Simulation summary

## gaseous GaH(PH3), name: hydrido(phosphine)gallium
ωB97M-V without VV10//ωB97X-D3(BJ) results
remark: not checked against measurements
average static electronic dipole polarizability: 11.2 Å^3

## gaseous AlFCl, name: chlorofluoroaluminium
ωB97M-V without VV10//ωB97X-D3(BJ) results
remark: not checked against measurements
average static electronic dipole polarizability: 6.82 Å^3

## gaseous Mo(tBu)Cl5, name: (tert-butyl)pentachloromolybdenum
ωB97M-V without VV10//ωB97X-D3(BJ) results
remark: not checked against measurements
average static electronic dipole polarizability: 27.2 Å^3

## gaseous FeOBr2, name: dibromooxoiron
ωB97M-V without VV10//ωB97X-D3(BJ) results
remark: not checked against measurements
average static electronic dipole polarizability: 12.6 Å^3

## gaseous CrOBr3, name: tribromooxochromium
ωB97M-V without VV10//ωB97X-D3(BJ) results
remark: not checked against measurements
average static electronic dipole polarizability: 16.1 Å^3

## gaseous Mo(CO)4(PF3), name: tetracarbonyl(trifluorophosphine)molybdenum
ωB97M-V without VV10//ωB97X-D3(BJ) results
remark: not checked against measurements
average static electronic dipole polarizability: 19.8 Å^3

## gaseous SrF2, name: strontium difluoride
ωB97M-V without VV10//ωB97X-D3(BJ) results
remark: not checked against measurements
average static electronic dipole polarizability: 3.80 Å^3

## gaseous TiCl3(OCH2CF3), name: trichloro(2,2,2-trifluoroethoxo)titanium
ωB97M-V without VV10//ωB97X-D3(BJ) results
remark: not checked against measurements
average static electronic dipole polarizability: 16.6 Å^3

## gaseous [CuCl]2, name: copper monochloride dimer
ωB97M-V without VV10//ωB97X-D3(BJ) results
remark: not checked against measurements
average static electronic dipole polarizability: 10.0 Å^3

## gaseous WOCl4(PMe3), name: tetrachlorooxo(trimethylphosphine)tungsten
ωB97M-V without VV10//ωB97X-D3(BJ) results
remark: not checked against measurements
average static electronic dipole polarizability: 25.3 Å^3

## gaseous SiBrI, name: bromoiodosilylene
ωB97M-V without VV10//ωB97X-D3(BJ) results
remark: not checked against measurements
average static electronic dipole polarizability: 13.3 Å^3

## gaseous MnO2F, name: fluorodioxomanganese
ωB97M-V without VV10//ωB97X-D3(BJ) results
remark: not checked against measurements; a ground state's spin is unsure
average static electronic dipole polarizability: 5.60 Å^3

## gaseous Cu(OH), name: hydroxocopper
ωB97M-V without VV10//ωB97X-D3(BJ) results
remark: not checked against measurements
average static electronic dipole polarizability: 4.55 Å^3

## gaseous PH2(OMe), name: methoxyphosphine
ωB97M-V without VV10//ωB97X-D3(BJ) results
remark: not checked against measurements
average static electronic dipole polarizability: 6.75 Å^3

## gaseous ZrCp(OH)3, name: (cyclopentadienyl)trihydroxozirconium
ωB97M-V without VV10//ωB97X-D3(BJ) results
remark: not checked against measurements
average static electronic dipole polarizability: 15.2 Å^3

## gaseous SiMe3(iBu), name: isobutyltrimethylsilane
ωB97M-V without VV10//ωB97X-D3(BJ) results
remark: not checked against measurements
average static electronic dipole polarizability: 17.0 Å^3